DFT results

Ge(001)-(2×1):Cl surface, apart from the reacting sites, reaction SnCl4(g) → SnCl3* + Cl* (dissociative adsorption) at the two atoms of one dimer (bare Ge and bare Ge), in-plane supercell area 2.56 nm² / r2SCAN+rVV10 / ZPE shift of the forward reaction barrier, from the adsorbed state: 0.00 eV / zero-point vibrational energy (ZPVE) correction to the TS energy, relative to the separated reactants: 0.02 eV / zero-point vibrational contribution to ΔE_ads in the pre-reaction state: 0.02 eV / ΔE_ZPE of the product state, referenced to the separated reactants: 0.03 eV
titanium diboride (P6/mmm), Y on the Ti site (Y_Ti), chemical-potential range limited by precipitation of the pure elements or by vacancies forming spontaneously, without other compounds as competing phases / DFT (r2SCAN) (remark: not checked against measurements; may not be converged with the cell's size) / Y impurity formation energy in the Ti-rich limit, referenced to bulk Y: 2.90 eV / Y impurity formation energy in the B-rich limit, referenced to bulk Y: -0.47 eV
Ge₄SeS₃ (P1̄), Mo interstitial (Moᵢ), ordered phase of the alloy, optimal growth conditions for incorporation, Mo chemical potential -1.78 eV relative to its elemental reference / r2SCAN+rVV10 with HSE06 band edges (remark: a lower state may be missing; not checked against measurements) / energy of formation for net charge -3 with the electron chemical potential at the VBM: 8.13 eV / energy of formation for net charge -4 with the electron chemical potential at the VBM: 9.29 eV / E_form (EF at midgap): 4.16 eV
orthorhombic (Pca2_1) Hf₀.₅Zr₀.₅O₂(001) ferroelectric capacitor with Ti-terminated TiN(111) electrodes at zero bias, 8 cation planes thick, ordered alloy, rock-salt TiN strained to fit the film, abrupt single-domain model, polarization counted from cubic fluorite, with Al in place of the metal of the electrode's first plane at its top interface / PBEsol on r2SCAN+rVV10 geometries (remark: not checked against measurements; electrons in the film probably pin an interface's barrier; such voltages were far off in lab checks, mostly with the wrong sign) / built-in potential at zero displacement field (top minus bottom electron barrier): -0.14 V